{"compound": "Nb2GaAl", "space_group": "#11", "method": "r²SCAN", "CIE L*": 76, "CIELAB red-green coordinate a*": 1, "CIE 1976 b* coordinate": 3, "C* (CIELAB color)": 3}
{"compound": "VBe12", "space_group": "I4/mmm", "method": "r²SCAN", "Vzz at the V nucleus [×10²¹ V/m²]": -3.80, "asymmetry parameter of the electric field gradient at V": 0.00, "magnitude of the V quadrupole coupling constant [MHz]": 4.78, "highest V NQR frequency [MHz]": 1.02}
{"compound": "Ag2HfF6", "space_group": "#14", "method": "r²SCAN", "Vzz at the Ag nucleus [×10²¹ V/m²]": 3.29, "asymmetry parameter of the electric field gradient at Ag": 0.70, "Vzz at the Hf nucleus [×10²¹ V/m²]": 7.68, "asymmetry parameter of the electric field gradient at Hf": 0.36, "magnitude of the Hf quadrupole coupling constant [MHz]": 626, "highest Hf NQR frequency [MHz]": 132}
{"compound": "Sr5Ag5Zn2", "space_group": "#12", "method": "r²SCAN", "remark": "metallic, and in good metals electrons carry most of the heat", "K/μ": 2.76, "longitudinal elastic wave velocity (vl) [km s⁻¹]": 3.06, "shear sound velocity [km s⁻¹]": 1.51, "Debye velocity [km s⁻¹]": 1.70, "Debye temperature TD [K]": 165, "minimum lattice thermal conductivity [W m⁻¹ K⁻¹]": 0.36}